- Rb<sub>2</sub>PdBr<sub>4</sub> (rubidium palladium bromide) (space group I4/mmm): PBEsol average volume per atom 36.5 A^3/atom
- NbGe<sub>2</sub> (niobium germanide) (space group I4/mmm): HISS average volume per atom 15.9 A^3/atom
- BeF<sub>2</sub>H<sub>2</sub>Mg (space group C2): r2SCAN (remark: doubtful: two programs disagree under PBEsol) average volume per atom 14.8 A^3/atom
- Au2CuSn (space group R3m): SevenNet-0 (machine-learned potential) average volume per atom 19.7 A^3/atom
- CCoN<sub>2</sub> (space group P6<sub>3</sub>/mmc): HSE06 average volume per atom 8.8 A^3/atom
- Al<sub>3</sub>AsGaN<sub>3</sub> (space group Pm): r2SCAN+D4 average volume per atom 13.0 A^3/atom
- MgCdSTe (space group P3m1): PET-OMAD-S (machine-learned potential) average volume per atom 28.4 A^3/atom
- F<sub>6</sub>GeKLi (space group P312): r2SCAN average volume per atom 14.3 A^3/atom